{"formula": "gas-phase reaction BH2(OiPr) → BH(OiPr) + H", "xc": "PBE0-D3(BJ)", "B-H distance to the leaving ligand in the reactant [Å]": 1.203, "total Wiberg-Mayer bond order to the leaving ligand": 0.97, "relaxed force constant of the bond that breaks [N/m]": 355, "Bader charge on the leaving ligand in the reactant [e]": -0.64, "electronic dissociation energy to unrelaxed fragments [kJ/mol]": 441}
{"formula": "gas-phase reaction BH2I → BHI + H", "xc": "PBE0-D3(BJ)", "B-H distance to the leaving ligand in the reactant [Å]": 1.187, "total Wiberg-Mayer bond order to the leaving ligand": 0.98, "relaxed force constant of the bond that breaks [N/m]": 392, "Bader charge on the leaving ligand in the reactant [e]": -0.62, "electronic dissociation energy to unrelaxed fragments [kJ/mol]": 441}
{"formula": "the gas-phase reaction BH2(CF3) → BH(CF3) + H", "xc": "PBE0-D3(BJ)", "B-H distance to the leaving ligand in the reactant [Å]": 1.187, "total Wiberg-Mayer bond order to the leaving ligand": 0.98, "relaxed force constant of the bond that breaks [N/m]": 394, "Bader charge on the leaving ligand in the reactant [e]": -0.60, "electronic dissociation energy to unrelaxed fragments [kJ/mol]": 456}